| crystal | symmetry | method | result |
|---|---|---|---|
| TbNiGe3 | Cmmm, No. 65 | DFT-r2SCAN | unscreened plasma energy of free electrons 4.15 eV; least unscreened plasma energy over polarisations 2.52 eV; lowest plasmon 16.58 eV; sunlight absorbed by an opaque piece 45 %; daylight through a 10 nm film 22 %; width of hyperbolic range 0.00 eV |
| ZrRuC | P-62m, No. 189 | DFT-r2SCAN | unscreened plasma energy of free electrons 4.18 eV; least unscreened plasma energy over polarisations 1.94 eV; lowest plasmon 12.31 eV; sunlight absorbed by an opaque piece 47 %; daylight through a 10 nm film 17 %; width of hyperbolic range 0.48 eV |
| CaNi2AsP | I4mm, No. 107 | DFT-r2SCAN | unscreened plasma energy of free electrons 4.56 eV; least unscreened plasma energy over polarisations 4.27 eV; lowest plasmon 3.04 eV; width of clear window above plasmon 0.00 eV; sunlight absorbed by an opaque piece 47 %; daylight through a 10 nm film 32 % |
| palladium monotelluride | R3m, No. 160 | DFT-r2SCAN | unscreened plasma energy of free electrons 3.75 eV; least unscreened plasma energy over polarisations 2.59 eV; lowest plasmon 6.97 eV; plasmonic quality −ε1/ε2 at 633 nm 0.24; sunlight absorbed by an opaque piece 39 %; daylight through a 10 nm film 25 % |